Simulation summary

formula; method; work of separation [J/m^2]; minimum interfacial distance [Å]; work function difference (TaS2 minus LaSb) [eV]
P63/mmc TaS2(0001) on Fm-3m LaSb(100); r²SCAN+rVV10; 0.897; 2.56; 2.27